Calculated properties

In2Al5PAs6 (Cm) / PET-OMAD-S+D3(BJ) (machine-learned potential) / shear modulus (Hill average): 32.71 GPa / Young's modulus (Hill average): 84.93 GPa / Poisson's ratio (Hill average): 0.298 / Vickers hardness (empirical estimate): 4.938 GPa / longitudinal speed of sound in a polycrystal: 5.132 km/s / transverse speed of sound in a polycrystal: 2.751 km/s
RuNbSr2O6 (#12) / MACE-MPA-0 (machine-learned potential) / shear modulus (Hill average): 46.77 GPa / Young's modulus (Hill average): 127.3 GPa / Poisson's ratio (Hill average): 0.361 / longitudinal speed of sound in a polycrystal: 6.033 km/s / transverse speed of sound in a polycrystal: 2.812 km/s / elastic Debye temperature: 400.3 K
LuH2Cl (#191) / PET-OMAD-S (machine-learned potential) / shear modulus (Hill average): 25.59 GPa / Young's modulus (Hill average): 68.02 GPa / elastic constant C11: 132.8 GPa / elastic constant C12: 44.31 GPa / elastic constant C13: -4.01 GPa / elastic constant C33: 268.3 GPa
Ru9WTa2 (#123) / SevenNet-0 (machine-learned potential) / shear modulus (Hill average): 42.24 GPa / Young's modulus (Hill average): 120.7 GPa / elastic constant C11: 332.7 GPa / elastic constant C12: 253.2 GPa / elastic constant C13: 264.1 GPa / elastic constant C33: 316.3 GPa
NiCoB (#46) / PET-OMat-S (machine-learned potential) / shear modulus (Hill average): 104.7 GPa / Young's modulus (Hill average): 276.5 GPa
Ir2CoRuSi8 (#10) / PET-OMat-S (machine-learned potential) / shear modulus (Hill average): 46.75 GPa / Young's modulus (Hill average): 128.3 GPa / Poisson's ratio (Hill average): 0.372 / longitudinal speed of sound in a polycrystal: 5.672 km/s / transverse speed of sound in a polycrystal: 2.561 km/s / elastic Debye temperature: 349.2 K
Zr2N2O (#139) / GGA-PBE / shear modulus (Hill average): 38.98 GPa / Young's modulus (Hill average): 107.5 GPa / Poisson's ratio (Hill average): 0.379 / longitudinal speed of sound in a polycrystal: 6.916 km/s / transverse speed of sound in a polycrystal: 3.051 km/s
Ba2CsPCl2 (#187) / SevenNet-l3i5 (machine-learned potential) / shear modulus (Hill average): 9.33 GPa / Young's modulus (Hill average): 24.41 GPa / elastic constant C11: 31.59 GPa / elastic constant C12: 15.93 GPa / elastic constant C13: 11.89 GPa / elastic constant C33: 50.15 GPa
PbSnSi14 (#111) / PET-OMat-S (machine-learned potential) / shear modulus (Hill average): 47.39 GPa / Young's modulus (Hill average): 117.7 GPa / elastic constant C11: 122.7 GPa / elastic constant C12: 52.34 GPa / elastic constant C13: 52.72 GPa / elastic constant C33: 122.8 GPa
Sn4Ge3Si5 (Cm) / PET-OMAD-S (machine-learned potential) / shear modulus (Hill average): 24.99 GPa / Young's modulus (Hill average): 64.66 GPa / Poisson's ratio (Hill average): 0.294 / Vickers hardness (empirical estimate): 3.773 GPa / longitudinal speed of sound in a polycrystal: 4.508 km/s / transverse speed of sound in a polycrystal: 2.435 km/s
SnSi2Ge3 (Cm), Cm order / PET-OMAD-S (machine-learned potential) / shear modulus (Hill average): 33.32 GPa / Young's modulus (Hill average): 85.42 GPa / highest zone-centre vibration of the computed cell: 387.3 cm⁻¹ / energy relative to the Imm2 order: 13.54 meV/atom
In2AlN3 (I-4m2) / MACE-MPA-0 (machine-learned potential) / shear modulus (Hill average): 60.95 GPa / Young's modulus (Hill average): 159.2 GPa / elastic constant C11: 233.1 GPa / elastic constant C12: 53.81 GPa / elastic constant C13: 115.9 GPa / elastic constant C33: 196.8 GPa
SnSSe (#10) / PET-MAD-S 1.6+D3(BJ) (machine-learned potential) / shear modulus (Hill average): 19.49 GPa / Young's modulus (Hill average): 49.66 GPa
NbSi3C4 (#115) / MACE-MPA-0 (machine-learned potential) / shear modulus (Hill average): 72.27 GPa / Young's modulus (Hill average): 191.2 GPa / elastic constant C11: 351.0 GPa / elastic constant C12: 50.40 GPa / elastic constant C13: 129.8 GPa / elastic constant C33: 293.9 GPa
Ni2PtRuSi4 (#6) / SevenNet-l3i5 (machine-learned potential) / shear modulus (Hill average): 49.40 GPa / Young's modulus (Hill average): 135.8 GPa / Poisson's ratio (Hill average): 0.374 / longitudinal speed of sound in a polycrystal: 5.496 km/s / transverse speed of sound in a polycrystal: 2.464 km/s / elastic Debye temperature: 348.3 K
ZrMgN2 (#166) / GGA-PBEsol / shear modulus (Hill average): 131.4 GPa / Young's modulus (Hill average): 319.9 GPa / elastic constant C11: 437.8 GPa / elastic constant C12: 100.1 GPa / elastic constant C13: 71.86 GPa
ordered HgSe0.5Te0.5 (#3) / GGA-PBEsol / shear modulus (Hill average): 14.32 GPa / Young's modulus (Hill average): 37.36 GPa
LiCs2AsBr6 (#123) / PET-MAD-S 1.6 (machine-learned potential) / shear modulus (Hill average): 11.34 GPa / Young's modulus (Hill average): 28.24 GPa / elastic constant C11: 44.02 GPa / elastic constant C12: 15.34 GPa / elastic constant C13: 10.07 GPa / elastic constant C33: 20.66 GPa
AuAgCa2P2 (#187) / PET-OMat-S (machine-learned potential) / shear modulus (Hill average): 33.35 GPa / Young's modulus (Hill average): 86.02 GPa / elastic constant C11: 146.4 GPa / elastic constant C12: 71.05 GPa / elastic constant C13: 34.71 GPa / elastic constant C33: 81.53 GPa
BiCuH4 (#65) / SevenNet-l3i5 (machine-learned potential) (remark: doubtful: it relaxed to a cell whose proportions differ from the given one's by over 8%) / shear modulus (Hill average): 15.78 GPa / Young's modulus (Hill average): 43.80 GPa / Poisson's ratio (Hill average): 0.388 / longitudinal speed of sound in a polycrystal: 3.452 km/s / transverse speed of sound in a polycrystal: 1.479 km/s / elastic Debye temperature: 226.4 K
MoCu5 (R-3c) / MACE-MPA-0 (machine-learned potential) / shear modulus (Hill average): 46.05 GPa / Young's modulus (Hill average): 126.4 GPa / elastic constant C11: 248.7 GPa / elastic constant C12: 155.7 GPa / elastic constant C13: 109.5 GPa / elastic constant C33: 241.8 GPa
ordered Ga0.75Al0.25As (#115) / GGA-PBE / shear modulus (Hill average): 40.57 GPa / Young's modulus (Hill average): 100.2 GPa / Poisson's ratio (Hill average): 0.235 / Vickers hardness (empirical estimate): 6.126 GPa / longitudinal speed of sound in a polycrystal: 4.993 km/s
NiAuPtFe (#47) / SevenNet-0 (machine-learned potential) (remark: not the ground state) / shear modulus (Hill average): 47.97 GPa / Young's modulus (Hill average): 132.3 GPa / Poisson's ratio (Hill average): 0.379 / longitudinal speed of sound in a polycrystal: 4.076 km/s / transverse speed of sound in a polycrystal: 1.797 km/s / elastic Debye temperature: 249.6 K
Co3Pd (#187) / PET-OMat-S (machine-learned potential) / shear modulus (Hill average): 81.92 GPa / Young's modulus (Hill average): 213.2 GPa / elastic constant C11: 302.5 GPa / elastic constant C12: 135.8 GPa / elastic constant C13: 103.7 GPa / elastic constant C33: 318.7 GPa